Crystal  Space group  System  Theory  Remark  Substitution energy [eV]
ordered Hf0.75Zr0.25Se1.75Te0.25  P3m1  substitutional Br on the Se site (BrSe) (site 5 of 7), substituted fraction x = 1/21  MS0  doubtful: it includes the strain energy of another functional's geometry  0.10